At the PET-OMat-S (machine-learned potential) level, TiTaC (space group R3m, #160) shows a bulk modulus of 173 GPa.
At the LDA level, LaMgSi (space group I41md) shows a volume of 24.1 Å³ per atom.
According to PET-OMAD-S (machine-learned potential), W₂MoGe₂Si₄ (space group Fmm2, #42) has a shear modulus (Hill average) of 154.6 GPa, a Young's modulus (Hill average) of 369.4 GPa, a Poisson's ratio (Hill average) of 0.195, a longitudinal speed of sound in a polycrystal of 6.518 km/s, a transverse speed of sound in a polycrystal of 4.013 km/s and an elastic Debye temperature of 548.8 K.
According to PBEsol, a (100)-oriented surface of HgZn₂S₂Se (space group Imm2, #44) (5.9 Å thick) has an ionization potential of 5.73 eV.
At the PBE level, a (311) film of Sr (about 8 Å thick, with Ca for the outermost Sr) shows a work function of 2.61 eV.
According to PBEsol, a neutral C interstitial in Re2C (space group P63/mmc) (24-atom cell, Re-rich) has a formation energy of 3.28 eV.
According to r2SCAN, TiVO₄ (space group Pc, #7) has a density of states within about 0.4 eV of the Fermi level of 0.289 states/eV per atom, a spin polarisation near the Fermi level of 99.58 % and a largest spin moment on one atom of 0.793 μB.
At the PBEsol level, a (111)-oriented surface of Al₃Ni (space group Pm3̄m, #221) (13.3 Å thick) (remark: doubtful) shows a density of states within about 0.2 eV of the Fermi level of 0.382 states/eV per atom.